| crystal | space group | case | functional | remark | result |
|---|---|---|---|---|---|
| BiAl₂S₄ | P4/nnc | at 300 K | DFT (r2SCAN) | - | phonon thermal conductivity along the a axis 4.0 W m-1 K-1; lattice thermal conductivity along the b axis 4.0 W m-1 K-1; lattice thermal conductivity κl in the c direction 8.3 W m-1 K-1 |
| Ba₃Sr₉Al₄O₁₆F₄ | P422 | at 300 K | DFT (r2SCAN) | - | phonon thermal conductivity along the a axis 2.1 W m-1 K-1; lattice thermal conductivity along the b axis 2.1 W m-1 K-1; lattice thermal conductivity κl in the c direction 1.9 W m-1 K-1 |
| MgMn2(BO3)2 | R-3 | at 300 K | r2SCAN+U | - | phonon thermal conductivity along the a axis 4.6 W m-1 K-1; lattice thermal conductivity along the b axis 4.6 W m-1 K-1; lattice thermal conductivity κl in the c direction 4.6 W m-1 K-1 |
| KCu₂VS₄ | Ama2 | at 300 K | DFT (r2SCAN) | - | phonon thermal conductivity along the a axis 0.37 W m-1 K-1; lattice thermal conductivity along the b axis 0.28 W m-1 K-1; lattice thermal conductivity κl in the c direction 0.68 W m-1 K-1 |
| ZnMnCrS₄ | Imma | at 300 K | DFT (r2SCAN) | metallic, and in good metals electrons carry most of the heat; the lattice part leaves out scattering by electrons, so may be too high | phonon thermal conductivity along the a axis 9.0 W m-1 K-1; lattice thermal conductivity along the b axis 11 W m-1 K-1; lattice thermal conductivity κl in the c direction 9.4 W m-1 K-1 |
| Cd₃BeO₄ | Pmn2₁ | at 300 K | DFT (r2SCAN) | - | lattice thermal conductivity 4.9 W m-1 K-1; kL (no isotope scattering) 4.9 W m-1 K-1; phonon thermal conductivity for a grain size of 100 nm 3.3 W m-1 K-1; lattice component of thermal diffusivity 2.0 mm²/s; CV 2.45 MJ/(m³ K); mode-heat-capacity-weighted average anharmonic linewidth as a percentage of frequency 1.9 |
| langasite-type Sr₃Ga₃TaSi₂O₁₄ | - | at 300 K | DFT (r2SCAN) | - | phonon thermal conductivity along the a axis 1.4 W m-1 K-1; lattice thermal conductivity along the b axis 1.4 W m-1 K-1; lattice thermal conductivity κl in the c direction 2.4 W m-1 K-1 |
| BaSb₂B₄O₁₂ | C2/c | at 600 K | DFT (r2SCAN) | - | phonon thermal conductivity along the a axis 2.1 W m-1 K-1; lattice thermal conductivity along the b axis 1.3 W m-1 K-1; lattice thermal conductivity κl in the c direction 1.4 W m-1 K-1 |
| CaCo₂F₆ | P3̄1m | at 300 K | r2SCAN+U | - | lattice thermal conductivity 6.0 W m-1 K-1; kL (no isotope scattering) 6.0 W m-1 K-1; phonon thermal conductivity for a grain size of 100 nm 4.5 W m-1 K-1; lattice component of thermal diffusivity 2.2 mm²/s; CV 2.73 MJ/(m³ K); mode-heat-capacity-weighted average anharmonic linewidth as a percentage of frequency 2.4 |
| Sr3CaSn4O12 | Pm | at 300 K | DFT (r2SCAN) | - | lattice thermal conductivity 4.5 W m-1 K-1; kL (no isotope scattering) 4.5 W m-1 K-1; phonon thermal conductivity for a grain size of 100 nm 3.2 W m-1 K-1; lattice component of thermal diffusivity 1.8 mm²/s; CV 2.56 MJ/(m³ K); mode-heat-capacity-weighted average anharmonic linewidth as a percentage of frequency 2.6 |
| BiCrNbO₆ | Cmm2 | at 600 K | r2SCAN+U | - | lattice thermal conductivity 2.3 W m-1 K-1; kL (no isotope scattering) 2.3 W m-1 K-1; phonon thermal conductivity for a grain size of 100 nm 2.1 W m-1 K-1; lattice component of thermal diffusivity 0.74 mm²/s; CV 3.17 MJ/(m³ K); mode-heat-capacity-weighted average anharmonic linewidth as a percentage of frequency 5.8 |
| VP₂O₇ | P2₁ | at 300 K | r2SCAN+U | - | phonon thermal conductivity along the a axis 4.5 W m-1 K-1; lattice thermal conductivity along the b axis 2.5 W m-1 K-1; lattice thermal conductivity κl in the c direction 3.3 W m-1 K-1 |